DFT results

Task: estimate the DFT-r2SCAN result for Au2PtSc5 (space group Pbam, #55).
Answer: theoretical E_gap with SO coupling 0.00 eV

Task: estimate the r2SCAN+U result for Sn2NiBa3O9 (space group P-3m1, #164).
Answer: theoretical E_gap with SO coupling 0.00 eV

Task: estimate the DFT-r2SCAN result for Fe2RhPt (space group P4/mmm).
Answer: theoretical E_gap with SO coupling 0.00 eV

Q: What does DFT-r2SCAN give for AgCu4Sr2Sb3 (space group P-4m2, #115)?
A: The theoretical E_gap with SO coupling is 0.00 eV.

Task: estimate the r2SCAN+rVV10 result for AuGe2Te2 (space group C2/c, #15).
Answer: theoretical E_gap with SO coupling 0.00 eV

Q: What does DFT-r2SCAN give for AlPtPdNb (space group P4mm, #99)?
A: The theoretical E_gap with SO coupling is 0.00 eV.

Task: estimate the DFT-HSE06 result for TaInS2 (space group P63/mmc, #194).
Answer: theoretical E_gap with SO coupling 0.00 eV

Task: estimate the DFT-r2SCAN result for BiTi6Sb (space group Amm2, #38).
Answer: theoretical E_gap with SO coupling 0.00 eV

Task: estimate the DFT-r2SCAN result for Zn11IrMg17 (space group Cm, #8).
Answer: theoretical E_gap with SO coupling 0.00 eV

Q: What does DFT-r2SCAN give for SnNi7 (space group Fm-3m, #225)?
A: The theoretical E_gap with SO coupling is 0.00 eV.

Q: What does DFT-r2SCAN give for In3Nb4Hf2C3 (space group C2/c, #15)?
A: The theoretical E_gap with SO coupling is 0.00 eV.

Task: estimate the DFT-r2SCAN result for GaIr2Sr2Si (space group P4mm, #99).
Answer: theoretical E_gap with SO coupling 0.00 eV

Task: estimate the DFT-HSE06 result for OsRuSrP2 (space group I-4m2, #119).
Answer: theoretical E_gap with SO coupling 0.00 eV

Q: What does r2SCAN+rVV10 give for Ac3LaK4Te8 (space group R-3m, #166)?
A: The theoretical E_gap with SO coupling is 1.80 eV.

Q: What does DFT-r2SCAN give for Ga3Ir2La (space group Cmcm, #63)?
A: The theoretical E_gap with SO coupling is 0.00 eV.

Q: What does DFT-r2SCAN give for Au2CuSc3 (space group P4/mmm, #123)?
A: The theoretical E_gap with SO coupling is 0.00 eV.

Task: estimate the DFT-r2SCAN result for PdIr4Sc5 (space group P4/mmm, #123).
Answer: theoretical E_gap with SO coupling 0.00 eV

Task: estimate the DFT-r2SCAN result for SnCu5 (space group Cmmm, #65).
Answer: theoretical E_gap with SO coupling 0.00 eV
Experiment gives SnCu5 (phase not stated) a band gap of 0 eV (metallic, no gap).

Task: estimate the DFT-r2SCAN result for BiCm3O3 (space group C2/m, #12).
Answer: theoretical E_gap with SO coupling 0.30 eV

Task: estimate the DFT-r2SCAN result for AlThLiSi2 (space group I-4m2, #119).
Answer: theoretical E_gap with SO coupling 0.00 eV

Task: estimate the DFT-r2SCAN result for Au4V (space group I4/m, #87).
Answer: theoretical E_gap with SO coupling 0.00 eV

Task: estimate the DFT-r2SCAN result for Ru4FeTa5 (space group P4/mmm, #123).
Answer: theoretical E_gap with SO coupling 0.00 eV

Task: estimate the DFT-r2SCAN result for RuRh2IrGa4 (space group R-3m).
Answer: theoretical E_gap with SO coupling 0.00 eV

Q: What does DFT-HSE06 give for IrAsTe4 (space group P2/m, #10)?
A: The theoretical E_gap with SO coupling is 0.00 eV.